TiFe3Rh4 [P4/mmm] by DFT (r2SCAN) → product of resistivity and electron mean free path along the least favourable axis 15.1 ×10⁻¹⁶ Ω m², spin polarization of the current -7 %
HgNi2S3 [P-3m1] by DFT (r2SCAN) → density of states at the Fermi level 0.18 per eV per atom
LaCoAuGe2 [I-4m2] by DFT (r2SCAN) → saturation magnetisation μ_0M_s 0.21 T, spin polarization at EF 0.0 %
Ca2Al2SnSi6O18(OH)2·2H2O [P21/c] by DFT (r2SCAN) → electron effective mass m* 0.56 m0